Compound  Symmetry  Functional  Remark  Alloy formation enthalpy from the P4/nmm parent compounds MnAlGe and MnAlSi [meV/atom]
Al4 Ge3 Mn4 Si1  I4mm  hybrid DFT (HSE06)  doubtful  3.212